Computed values

## Zr(NEtMe)4 adsorbed on bare Si0.5Ge0.5(100), with buckled dimers (p(2×2)), adsorbed without dissociation, 0.41/nm²
r²SCAN+rVV10 results
remark: partly dissociated, with a bond stretched by over 18%; one random arrangement of the alloy
shortest bond from adsorbate Zr to surface Ge: 3.06 Å
shortest bond from adsorbate N to surface Si: 1.85 Å
largest change in Zr-N bond length on adsorption: 0.397 Å
largest change in C-N bond length on adsorption: 0.047 Å
largest change in C-C bond length on adsorption: -0.018 Å

## CH3O adsorbate on Rh(211) predosed with 1.7 hfac per square nanometre, 1.78 nm² cell, hfac: hexafluoroacetylacetonate
rev-vdW-DF2 results
remark: this method missed its lab check on clean surfaces; the layer has a lower arrangement that the search missed; the search may have missed a lower arrangement of the layer; the clean surface's cell may differ in width
change in adsorption energy from the clean surface (positive if weaker): -0.04 eV

## clean ZrN(100) surface after uptake of 9.5 Br atoms/nm², reaction 1/2 Br2(g) → Br(surface), surface unit cell of 0.84 nm²
rev-vdW-DF2//r²SCAN+rVV10 results
remark: not checked against measurements
mean reaction energy (from zero up to this coverage): -2.13 eV
mean reaction energy (from 7.2 per nm² up to this coverage): -1.40 eV

## formation of WHF(CO)5 from W(CO)5 and HF by gas-phase oxidative addition
transition-state theory with Eckart tunneling on CCSD(T)//ωB97X-D3(BJ) results
remark: the same calculation in ωB97M-V missed its lab check on rates; may be far slower at low pressure; its basis overbinds saddles with such heavy atoms, so the barrier is probably too low
log10 of the rate constant in cm³ molecule⁻¹ s⁻¹ (100 °C, high-pressure limit): -21.0
log10 of the rate constant in cm³ molecule⁻¹ s⁻¹ (200 °C, high-pressure limit): -19.3
log10 of the rate constant in cm³ molecule⁻¹ s⁻¹ (300 °C, high-pressure limit): -18.1
log10 of the rate constant in cm³ molecule⁻¹ s⁻¹ (400 °C, high-pressure limit): -17.2

## 4H-SiC (space group P63mc), S on C's site next to interstitial F, 4H polytype, charge +1, Cs symmetry, local vibrational mode: the only one found about its light atoms, mostly of atoms other than the defect's F, in a phonon gap
DFT-r2SCAN results
remark: its lab check passed, but had no case like this; further local modes may be missing
harmonic wavenumber: 709 cm-1
harmonic wavenumber (¹³C in place of ¹²C at a C 2.29 Å from the defect's F): 692 cm-1

## h-BN (space group P63/mmc), C on N's site next to a vacancy of B, at the measured lattice, charge -1, spin 1/2, about C1 symmetry, nucleus: B with 2 N at 1.44 to 1.55 Å and 1 C at 1.69 Å, 1.69 Å from the atom with the most spin
r²SCAN on HSE06 geometries results
remark: a lower, rearranged state exists; in a test radical the isotropic part was over 25% off the all-electron value
isotropic ¹¹B hyperfine coupling a: -25.9 MHz
axial ¹¹B hyperfine coupling b (A∥ = a + 2b): 2.23 MHz

## a-InGaZnO4 (6.9 OH/nm²), gain peak (mostly the symmetric C-H stretch of CH3 bonded to Ga) in the infrared difference spectrum (after less before, reacting groups only, field normal to the surface, 20 cm-1 line width) of the step O-GaMe2* + H2O → O-GaMe(OH)* + CH4 (earlier: GaMe3 binds at O-H and loses Me as CH4), 1.2 nm² supercell
r²SCAN+rVV10 results
remark: not checked against measurements; one small patch, and a learned potential made the glass; the product may have lower forms
infrared intensity gained (per cell, as that of one line of the same height): 7.8 km/mol

## Ni(iPr-dad)2 adsorbed on Ni/Si-terminated NiSi(111) precovered with 3.9 CH3 per nm², 1.54 nm² cell, iPr-dad: 1,4-diisopropyl-1,4-diazabutadiene
optB88-vdW//rev-vdW-DF2 results
remark: the same calculation in rev-vdW-DF2 missed its lab check on clean surfaces; it binds differently on the clean surface
change in adsorption energy from the clean surface (positive if weaker): 0.82 eV

## tantalum phosphide (space group I4_1md), freestanding (001) thin film (t = 0.57 nm), thickness: 4 atomic layers, termination: asymmetric (Ta on top), adsorbate: F (ordered, top side only), coverage: 9 atoms/nm²
PBEsol on rescaled r²SCAN geometries results
remark: not checked against measurements
adsorption energy per F atom (against ½ F2, negative if bound, without zero-point energy): -4.96 eV

## amorphous Ta2O5 with 4.7 OH per nm², C atom (in C6H17HfN2O; bonded to 3 H and N; one of 2 alike) of the adsorbed product of the step O-Hf(NEtMe)3* + H2O → O-Hf(NEtMe)2(OH)* + HNEtMe (earlier: Hf(NEtMe)4 binds at O-H and loses NEtMe as HNEtMe), coverage 0.79 per nm²
r²SCAN on r²SCAN+rVV10 geometries results
remark: one small patch, and a learned potential made the glass; the surface is metastable, as it has a lower form; the product may have lower forms
Bader charge of C (ground state): 0.35 e
Bader charge of C (with the core hole, counting its charge): -0.73 e
adsorbate's gain of Bader electrons with the core hole (which overstates the charge transfer): 0.09

## 4-atom Mn nanocluster on Ru(0001) with O occupying 25% of the hcp hollows in a (2×2) superstructure, energetically preferred flat adsorption geometry
r²SCAN+rVV10 results
remark: the slab's magnetism may be an artefact
shortest Mn-Mn distance within the cluster: 2.63 Å
shortest distance to a surface O atom: 1.92 Å
net Bader charge on the cluster: 2.28 e
net Hirshfeld spin moment on the cluster: 0.8 μB
adhesion energy against the free cluster frozen in this shape (positive if bound): 10.43 eV

## Ce-substituted In2O3 (Ia-3, 3.12% of In atoms replaced, dopant density 9.5×10²⁰ cm⁻³), ordered array of neutral impurities, 6 nearest-neighbor O, pure host's r2SCAN lattice, local symmetry 2, spin-orbit coupling neglected
TASK on r²SCAN geometries results
remark: not checked against measurements; another form is close in energy, and other methods may prefer it; dopant states pin the Fermi level, so the carrier count is an estimate
mean energy of the second-lowest majority-spin Ce f level in the conduction band (above the valence band edge): 4.33 eV
bottom of the second-lowest majority-spin Ce f level in the conduction band (above the valence band edge): 4.17 eV
top of the second-lowest majority-spin Ce f level in the conduction band (above the valence band edge): 4.58 eV
filling of the second-lowest majority-spin Ce f level in the conduction band: 0.0 %
share on Ce of the second-lowest majority-spin Ce f level in the conduction band: 93 %